DFT results

LaRhZn11 (C2/m) by r²SCAN → C46 -0.8 GPa
CsBC4N4 (I41/a) by r²SCAN → bandgap (r2SCAN, SOC not included) 6.76 eV
C8H14ClN3O4S (P21) by r²SCAN+rVV10 → per-atom electron population of the occupied N(2p) states 3.4, occupied N 2p band center relative to the valence band maximum -5.99 eV, per-atom electron population of the occupied S(3p) states 4.0, occupied S 3p band center relative to the valence band maximum -2.06 eV, per-atom electron population of the occupied Cl(3p) states 5.7, occupied Cl 3p band center relative to the valence band maximum -1.38 eV
GdHPo (P-6m2) by r²SCAN → per-atom electron population of the occupied Gd(5d) states 2.1, occupied Gd 5d band center relative to the valence band maximum -2.27 eV, per-atom electron population of the occupied Gd(4f) states 7.1, occupied Gd 4f band center relative to the valence band maximum -4.96 eV, per-atom electron population of the occupied H(1s) states 1.2, occupied H 1s band center relative to the valence band maximum -3.17 eV
Ta2CrCo3 (R-3m) by r²SCAN → magnitude of CQ(Cr) 6.73 MHz, highest Cr NQR frequency 3.36 MHz, electric field gradient (EFG) Vzz at cobalt nuclei -5.22 ×10²¹ V/m², Co quadrupolar asymmetry parameter ηQ 0.08, magnitude of CQ(Co) 53.0 MHz, highest Co NQR frequency 11.3 MHz
K2NiP2O6 (R-3m) by r²SCAN+U shifted to the HSE06 gap → ordinary refractive index at 589 nm 1.74, c-axis refractive index at 589 nm 1.72
CdIn6Cl8 (R-3) by r²SCAN+SOC → spin splitting of the valence band 0.00 meV, coefficient α of the SOC-induced valence-band spin splitting 0.00 eV Å, conduction-electron spin splitting 0.00 meV, k-linear conduction-band spin-splitting coefficient 0.00 eV Å
La2NiAu2 (C2/m) by r²SCAN → shear modulus G 20.2 GPa, Young modulus 55.5 GPa, Poisson's ratio 0.38, density 10 g/cm³, B 74.7 GPa, universal anisotropy index (5G_V/GR + KV/KR − 6) 0.42
NaGdSe2 (R-3m) by r²SCAN+rVV10 → shear modulus G 28.4 GPa, Young modulus 69.9 GPa, Poisson's ratio 0.23, density 5.48 g/cm³, B 42.0 GPa, universal anisotropy index (5G_V/GR + KV/KR − 6) 0.42
Ba4ScPu3O12 (C2/m) by r²SCAN+U → net spin moment 0.0 μB per atom
Y3Mg2Pd3In (Amm2) by r²SCAN → plasma energy ħω_p 3.44 eV, RMS Fermi velocity 3.86 ×10⁵ m/s, ρλ 17.7 ×10⁻¹⁶ Ω m², min. plasma freq. 2.41 eV, maximum plasma frequency 4.79 eV, ρ0λ along the best axis 9.84 ×10⁻¹⁶ Ω m²
MgSi16O32 (P2/m) by HSE06 → calculated E_gap 3.2 eV
CrMnAs2 (P-3m1) by r²SCAN → bare Drude plasma energy 4.42 eV, lowest plasmon excitation energy 18.71 eV, solar absorptance αs (opaque) 48 %, luminous transmittance of a 10 nm thick film 32 %, energy width ΔE of the hyperbolic window 0.00 eV, average interband ε₂ between 800 and 2500 nm 22
K2BiScSe4 (P2/m) by r²SCAN+rVV10 → energy above the ground-state hull 11 meV atom⁻¹, cohesive energy (E_coh) 3.82 eV/atom, density 4.82 g/cm³, ΔEf with SOC -1.358 eV/atom
Rb4Pa3USe8 (R-3m) by r²SCAN+rVV10 → Fermi-level density of states 0.35 per eV per atom
FeNi2Ga3 (P4/mmm) by r²SCAN → colour parameter L* 76, CIE a* 1, b* value 3, CIELAB chroma C* 3
C8H24Cl6N2Re (Fm-3m) by r²SCAN+rVV10 → electric field gradient (EFG) Vzz at carbon nuclei 4.20 ×10²¹ V/m², C quadrupolar asymmetry parameter ηQ 0.00, electric field gradient (EFG) Vzz at chlorine nuclei 15.1 ×10²¹ V/m², Cl quadrupolar asymmetry parameter ηQ 0.00, magnitude of CQ(Cl) 29.8 MHz, highest Cl NQR frequency 14.9 MHz
MnFeCoAl (F-43m) by r²SCAN → small-sphere absorption in water over the 400–700 nm range 12 μm²/μm³, small-sphere absorption in water over the 700–1350 nm range 3.3 μm²/μm³
Cd2OS (I-42d) by r²SCAN → Pugh ratio (K/G) 4.93, longitudinal acoustic velocity 4.30 km/s, transverse sound velocity 1.72 km/s, average elastic wave velocity vm 1.94 km/s, θD 212 K, minimum lattice thermal conductivity 0.58 W/(m·K)
Tl2YAcS4 (P2/m) by r²SCAN+rVV10 → electron band mass 1.20 m_e
KNp2I6 (P-31m) by r²SCAN+rVV10 → net spin moment 1.0 μB per atom
TbPdGa (Pnma) by r²SCAN → terbium 5d density of states at the Fermi energy per eV per terbium atom 0.62, palladium 4d density of states at the Fermi energy per eV per palladium atom 0.18, gallium 4s density of states at the Fermi energy per eV per gallium atom 0.042, gallium 4p density of states at the Fermi energy per eV per gallium atom 0.66
Sr2AlSn2 (Ibam) by r²SCAN → enthalpy of formation -0.6 eV/atom
La2TeO5 (P21/c) by r²SCAN → per-atom electron population of the occupied Te(5p) states 1.9, occupied Te 5p band center relative to the valence band maximum -4.79 eV, per-atom electron population of the occupied O(2p) states 4.8, occupied O 2p band center relative to the valence band maximum -2.58 eV